## C2HgN2Se2 (C2/m), at 1 GPa
SevenNet-0+D3(BJ) (machine-learned potential) results
remark: doubtful: it relaxed to a cell whose proportions differ from the given one's by over 8%
mean atomic volume: 19.6 A^3/atom

## In2RuYb (Cmcm)
DFT (PBEsol) results
mean atomic volume: 20.9 A^3/atom

## InTa7 (Cmmm), at 3 GPa
PET-OMat-S (machine-learned potential) results
mean atomic volume: 18.4 A^3/atom

## Al3WTi2Sc2 (I-4m2)
DFT (PBEsol) results
mean atomic volume: 17.0 A^3/atom